First-principles data

Within TASK on r²SCAN geometries, heavily Zr-doped ZnO (P6₃mc) at a doping level of 8.8×10²⁰ cm⁻³ (2.08% of Zn replaced) (non-SOC calculation, ordered array of neutral impurities, host at its undoped r2SCAN lattice constants) (remark: the same calculation in HSE06 missed its lab check) is found to have a computed change in the band gap (undoped host with as many electrons in jellium) of -0.093 eV, a rise of the absorption edge (undoped host with as many electrons in jellium) of 1.509 eV, an optical effective mass (undoped host with as many electrons in jellium) of 0.503 m_e and a unscreened plasma energy (undoped host with as many electrons in jellium) of 2.20 eV.
bulk InAs (F-43m) in which S substitutes for 6.25% of the As (N_S = 1.1×10²¹ cm⁻³) (neutral dopants in a periodic supercell, lattice constants fixed at the undoped r2SCAN+rVV10 values, without SOC) was studied in LAK on r²SCAN geometries (remark: the same calculation in HSE06 missed its lab check), where its computed change in the band gap (undoped host with as many electrons in jellium) equals -0.014 eV.
Within LAK on r²SCAN geometries, GaAs (F-43m) with Te on 1.56% of the As sites (3.4×10²⁰ cm⁻³) (periodic array of neutral dopants, at the undoped r2SCAN lattice, no spin-orbit coupling) (remark: the same calculation in HSE06 missed its lab check) is found to have a computed change in the band gap (undoped host with as many electrons in jellium) of -0.004 eV.
bulk SiGe (F-43m) in which Al substitutes for 6.25% of the Si (N_Al = 1.5×10²¹ cm⁻³) (chemically ordered alloy, periodic neutral impurities, r2SCAN lattice of the undoped host, spin-orbit coupling neglected) was studied in HSE06 on r²SCAN geometries (remark: this method missed its lab check), where its computed change in the band gap (undoped host with as many holes in jellium) equals 0.002 eV, its optical effective mass (undoped host with as many holes in jellium) equals 0.348 m_e and its unscreened plasma energy (undoped host with as many holes in jellium) equals 2.41 eV.
Ge-site-doped SiGe (F-43m) with 7.3×10²⁰ P atoms per cm³ (3.12% of that sublattice) (chemically ordered alloy, periodic neutral impurities, r2SCAN lattice of the undoped host, spin-orbit coupling neglected) was studied in DFT (r2SCAN) (remark: the same calculation in HSE06 missed its lab check), where its computed change in the band gap (undoped host with as many electrons in jellium) equals -0.008 eV, its optical effective mass (undoped host with as many electrons in jellium) equals 0.369 m_e and its unscreened plasma energy (undoped host with as many electrons in jellium) equals 1.65 eV.
heavily hydrogen-doped In2O3 (Ia-3) with 4.17% oxygen-site substitution (1.9×10²¹ cm⁻³) (non-SOC calculation, ordered array of neutral impurities, host at its undoped r2SCAN lattice constants) was studied in DFT (r2SCAN) (remark: the same calculation in HSE06 missed its lab check), where its computed change in the band gap (undoped host with as many electrons in jellium) equals -0.041 eV, its rise of the absorption edge (undoped host with as many electrons in jellium) equals 1.685 eV, its optical effective mass (undoped host with as many electrons in jellium) equals 0.462 m_e and its unscreened plasma energy (undoped host with as many electrons in jellium) equals 2.39 eV.
Si-doped GaN (P63mc, 6.25% of Ga sites substituted, 2.7×10²¹ cm⁻³) (non-SOC calculation, ordered array of neutral impurities, host at its undoped r2SCAN lattice constants) was studied in TASK on r²SCAN geometries (remark: the same calculation in HSE06 missed its lab check), where its computed change in the band gap (undoped host with as many electrons in jellium) equals -0.101 eV, its rise of the absorption edge (undoped host with as many electrons in jellium) equals 2.148 eV, its optical effective mass (undoped host with as many electrons in jellium) equals 0.601 m_e and its unscreened plasma energy (undoped host with as many electrons in jellium) equals 2.51 eV.
substitutionally doped 2H-WS2 (P63/mmc, Br on S, site fraction 6.25%, N_Br = 2.3×10²¹ cm⁻³) (bulk layered host at its undoped r2SCAN+rVV10 lattice constants, regularly spaced neutral dopants, without spin-orbit effects) was studied in LAK on r²SCAN+rVV10 geometries (remark: the same calculation in HSE06 missed its lab check), where its computed change in the band gap (undoped host with as many electrons in jellium) equals -0.001 eV.
Within DFT (r2SCAN), In-site-doped InAs (F-43m) with 6.6×10²⁰ Ge atoms per cm³ (3.7% of that sublattice) (neutral dopants in a periodic supercell, lattice constants fixed at the undoped r2SCAN+rVV10 values, without SOC) (remark: the same calculation in HSE06 missed its lab check) is found to have a computed change in the band gap (undoped host with as many electrons in jellium) of -0.009 eV.
Within DFT (r2SCAN), bulk SiGe (F-43m) in which In substitutes for 6.25% of the Ge (N_In = 1.5×10²¹ cm⁻³) (chemically ordered alloy, periodic neutral impurities, r2SCAN lattice of the undoped host, spin-orbit coupling neglected) (remark: the same calculation in HSE06 missed its lab check) is found to have a computed change in the band gap (undoped host with as many holes in jellium) of 0.032 eV, an optical effective mass (undoped host with as many holes in jellium) of 0.349 m_e and a unscreened plasma energy (undoped host with as many holes in jellium) of 2.41 eV.
Within LAK on r²SCAN geometries, Si3Ge in the P-4m2 structure with 4.17% In occupancy of the Si sublattice (1.5×10²¹ cm⁻³) (ordered alloy, periodic array of neutral dopants, site beside 2 Si and 2 Ge, at the undoped r2SCAN lattice, site symmetry mm2, no spin-orbit coupling) (remark: the same calculation in HSE06 missed its lab check; another form is close in energy, and other methods may prefer it) is found to have a computed change in the band gap (undoped host with as many holes in jellium) of 0.030 eV, an optical effective mass (undoped host with as many holes in jellium) of 0.391 m_e and a unscreened plasma energy (undoped host with as many holes in jellium) of 2.31 eV.
Within TASK on r²SCAN geometries, N-doped 4H-SiC (P6₃mc, 1.56% of C sites substituted, 7.6×10²⁰ cm⁻³) (ordered neutral k-site dopants, 4 Si neighbors, undoped-host lattice (r2SCAN), site sym. 3m, w/o SOC) (remark: the same calculation in HSE06 missed its lab check; another form is close in energy, and other methods may prefer it) is found to have a computed change in the band gap (undoped host with as many electrons in jellium) of -0.020 eV, an optical effective mass (undoped host with as many electrons in jellium) of 0.407 m_e and a unscreened plasma energy (undoped host with as many electrons in jellium) of 1.60 eV.
Within HSE06 on r²SCAN geometries, Si-site-doped SiGe (F-43m) with 7.3×10²⁰ Ga atoms per cm³ (3.12% of that sublattice) (chemically ordered alloy, periodic neutral impurities, r2SCAN lattice of the undoped host, spin-orbit coupling neglected) (remark: this method missed its lab check) is found to have a computed change in the band gap (undoped host with as many holes in jellium) of -0.006 eV, an optical effective mass (undoped host with as many holes in jellium) of 0.321 m_e and a unscreened plasma energy (undoped host with as many holes in jellium) of 1.77 eV.
Within HSE06 on r²SCAN+rVV10 geometries, substitutionally doped 2H-WSe2 (P63/mmc, Ta on W, site fraction 12.5%, N_Ta = 2.0×10²¹ cm⁻³) (bulk layered host at its undoped r2SCAN+rVV10 lattice constants, regularly spaced neutral dopants, without spin-orbit effects) (remark: this method missed its lab check) is found to have a computed change in the band gap (undoped host with as many holes in jellium) of -0.036 eV.
Within LAK on r²SCAN geometries, InGaZnO4 (R3m) with [Sn_Ga] = 7.7×10²⁰ cm⁻³ (6.25% of all Ga sites) (non-SOC calculation, crystal with distinct Ga and Zn layers, ordered array of charge-neutral dopants, undoped lattice constants from r2SCAN) (remark: the same calculation in HSE06 missed its lab check) is found to have a computed change in the band gap (undoped host with as many electrons in jellium) of 0.010 eV, a rise of the absorption edge (undoped host with as many electrons in jellium) of 0.990 eV, an optical effective mass (undoped host with as many electrons in jellium) of 0.393 m_e and a unscreened plasma energy (undoped host with as many electrons in jellium) of 1.64 eV.
Within HSE06 on r²SCAN geometries, crystalline Si3Ge (P-4m2) with 7.5×10²⁰ cm⁻³ of As impurities at 6.25% Ge-site occupancy (chemically ordered alloy, periodic neutral impurities, r2SCAN lattice of the undoped host, spin-orbit coupling neglected) (remark: this method missed its lab check) is found to have a computed change in the band gap (undoped host with as many electrons in jellium) of -0.038 eV.
Within HSE06 on r²SCAN geometries, SiGe (F-43m) with Bi on 3.7% of the Si sites (8.7×10²⁰ cm⁻³) (ordered alloy, periodic array of neutral dopants, at the undoped r2SCAN lattice, no spin-orbit coupling) (remark: this method missed its lab check) is found to have a computed change in the band gap (undoped host with as many electrons in jellium) of -0.036 eV, an optical effective mass (undoped host with as many electrons in jellium) of 0.361 m_e and a unscreened plasma energy (undoped host with as many electrons in jellium) of 1.82 eV.
Within TASK on r²SCAN geometries, GaAs (F-43m) with Si on 6.25% of the Ga sites (1.4×10²¹ cm⁻³) (periodic array of neutral dopants, at the undoped r2SCAN lattice, no spin-orbit coupling) (remark: the same calculation in HSE06 missed its lab check) is found to have a computed change in the band gap (undoped host with as many electrons in jellium) of -0.020 eV.
Within TASK on r²SCAN geometries, heavily fluorine-doped β-Ga2O3 (C2/m) with dopants occupying 5.56% of the oxygen sites (3.2×10²¹ atoms/cm³) (periodic supercell, dopant charge state q = 0, site next to 3 Ga (1 on tetrahedral sites), undoped r2SCAN cell parameters, site point group m, SOC not included) (remark: the same calculation in HSE06 missed its lab check; another form is close in energy, and other methods may prefer it) is found to have a computed change in the band gap (undoped host with as many electrons in jellium) of -0.112 eV, a rise of the absorption edge (undoped host with as many electrons in jellium) of 1.733 eV, an optical effective mass (undoped host with as many electrons in jellium) of 0.593 m_e and a unscreened plasma energy (undoped host with as many electrons in jellium) of 2.72 eV.
Si-site-doped SiGe (F-43m) with 7.3×10²⁰ Tl atoms per cm³ (3.12% of that sublattice) (chemically ordered alloy, periodic neutral impurities, r2SCAN lattice of the undoped host, spin-orbit coupling neglected) was studied in TASK on r²SCAN geometries (remark: the same calculation in HSE06 missed its lab check), where its computed change in the band gap (undoped host with as many holes in jellium) equals 0.018 eV, its optical effective mass (undoped host with as many holes in jellium) equals 0.294 m_e and its unscreened plasma energy (undoped host with as many holes in jellium) equals 1.85 eV.
Within TASK on r²SCAN geometries, P-doped Si3Ge (P-4m2, 1.56% of Ge sites substituted, 1.9×10²⁰ cm⁻³) (chemically ordered alloy, periodic neutral impurities, r2SCAN lattice of the undoped host, spin-orbit coupling neglected) (remark: the same calculation in HSE06 missed its lab check) is found to have a computed change in the band gap (undoped host with as many electrons in jellium) of -0.008 eV.
Within DFT (r2SCAN), Sb-doped 4H-SiC (P6₃mc, 1.56% of C sites substituted, 7.6×10²⁰ cm⁻³) (ordered neutral h-site dopants, 4 Si neighbors, undoped-host lattice (r2SCAN), site sym. 3m, w/o SOC) (remark: the same calculation in HSE06 missed its lab check; another form is close in energy, and other methods may prefer it) is found to have a computed change in the band gap (undoped host with as many electrons in jellium) of -0.006 eV, an optical effective mass (undoped host with as many electrons in jellium) of 0.420 m_e and a unscreened plasma energy (undoped host with as many electrons in jellium) of 1.58 eV.
In-site-doped InAs (F-43m) with 6.6×10²⁰ Sn atoms per cm³ (3.7% of that sublattice) (neutral dopants in a periodic supercell, lattice constants fixed at the undoped r2SCAN+rVV10 values, without SOC) was studied in LAK on r²SCAN geometries (remark: the same calculation in HSE06 missed its lab check), where its computed change in the band gap (undoped host with as many electrons in jellium) equals -0.008 eV.
3C-SiC (F-43m) with In on 6.25% of the Si sites (3.0×10²¹ cm⁻³) (periodic array of neutral dopants, at the undoped r2SCAN lattice, no spin-orbit coupling) was studied in DFT (r2SCAN) (remark: the same calculation in HSE06 missed its lab check), where its computed change in the band gap (undoped host with as many holes in jellium) equals 0.077 eV, its optical effective mass (undoped host with as many holes in jellium) equals 0.740 m_e and its unscreened plasma energy (undoped host with as many holes in jellium) equals 2.37 eV.
GaAs (F-43m) with Ge on 6.25% of the Ga sites (1.4×10²¹ cm⁻³) (periodic array of neutral dopants, at the undoped r2SCAN lattice, no spin-orbit coupling) was studied in HSE06 on r²SCAN geometries (remark: this method missed its lab check), where its computed change in the band gap (undoped host with as many electrons in jellium) equals -0.014 eV.
Bi-doped 3C-SiC (F-43m) with 3.12% of the Si sites substituted (1.5×10²¹ cm⁻³) (non-SOC calculation, ordered array of neutral impurities, host at its undoped r2SCAN lattice constants) was studied in LAK on r²SCAN geometries (remark: the same calculation in HSE06 missed its lab check), where its computed change in the band gap (undoped host with as many electrons in jellium) equals -0.051 eV, its optical effective mass (undoped host with as many electrons in jellium) equals 0.377 m_e and its unscreened plasma energy (undoped host with as many electrons in jellium) equals 2.35 eV.
substitutionally doped 2H-MoSe2 (P63/mmc, Nb on Mo, site fraction 12.5%, N_Nb = 2.0×10²¹ cm⁻³) (bulk layered host at its undoped r2SCAN+rVV10 lattice constants, regularly spaced neutral dopants, without spin-orbit effects) was studied in r²SCAN on r²SCAN+rVV10 geometries (remark: the same calculation in HSE06 missed its lab check), where its computed change in the band gap (undoped host with as many holes in jellium) equals 0.016 eV.
Within HSE06 on r²SCAN geometries, heavily tungsten-doped In2O3 (Ia-3) with 6.25% indium-site substitution (1.9×10²¹ cm⁻³) (uncharged dopants in a regular array, each next to 6 oxygen atoms, r2SCAN lattice as before doping, point symmetry 2 at the dopant, SOC ignored) (remark: this method missed its lab check; another form is close in energy, and other methods may prefer it) is found to have a computed change in the band gap (undoped host with as many electrons in jellium) of -0.203 eV, a rise of the absorption edge (undoped host with as many electrons in jellium) of 1.597 eV, an optical effective mass (undoped host with as many electrons in jellium) of 0.428 m_e and a unscreened plasma energy (undoped host with as many electrons in jellium) of 2.48 eV.
InP (F-43m) with Cd on 6.25% of the In sites (1.2×10²¹ cm⁻³) (periodic array of neutral dopants, at the undoped r2SCAN+rVV10 lattice, no spin-orbit coupling) was studied in LAK on r²SCAN geometries (remark: the same calculation in HSE06 missed its lab check), where its computed change in the band gap (undoped host with as many holes in jellium) equals 0.018 eV, its rise of the absorption edge (undoped host with as many holes in jellium) equals 0.477 eV, its optical effective mass (undoped host with as many holes in jellium) equals 0.581 m_e and its unscreened plasma energy (undoped host with as many holes in jellium) equals 1.71 eV.
the P-4m2 phase of Si3Ge with 1.5×10²¹ phosphorus atoms per cubic centimeter filling 4.17% of the silicon lattice positions (ordered alloy, periodic array of neutral dopants, site beside 4 Si, at the undoped r2SCAN lattice, site symmetry -42m, no spin-orbit coupling) was studied in DFT (r2SCAN) (remark: the same calculation in HSE06 missed its lab check; another form is close in energy, and other methods may prefer it), where its computed change in the band gap (undoped host with as many electrons in jellium) equals -0.006 eV.
Within DFT (r2SCAN), rhombohedral InGaZnO4 (R3m) with La substituting for 25% of the Zn (3.1×10²¹ dopants per cm³) (non-SOC calculation, crystal with distinct Ga and Zn layers, ordered array of charge-neutral dopants, undoped lattice constants from r2SCAN) (remark: the same calculation in HSE06 missed its lab check) is found to have a computed change in the band gap (undoped host with as many electrons in jellium) of -0.003 eV, a rise of the absorption edge (undoped host with as many electrons in jellium) of 1.999 eV, an optical effective mass (undoped host with as many electrons in jellium) of 0.656 m_e and a unscreened plasma energy (undoped host with as many electrons in jellium) of 2.54 eV.
In-site-doped InAs (F-43m) with 6.6×10²⁰ Be atoms per cm³ (3.7% of that sublattice) (neutral dopants in a periodic supercell, lattice constants fixed at the undoped r2SCAN+rVV10 values, without SOC) was studied in HSE06 on r²SCAN geometries (remark: this method missed its lab check), where its computed change in the band gap (undoped host with as many holes in jellium) equals -0.012 eV, its rise of the absorption edge (undoped host with as many holes in jellium) equals 0.408 eV, its optical effective mass (undoped host with as many holes in jellium) equals 0.455 m_e and its unscreened plasma energy (undoped host with as many holes in jellium) equals 1.41 eV.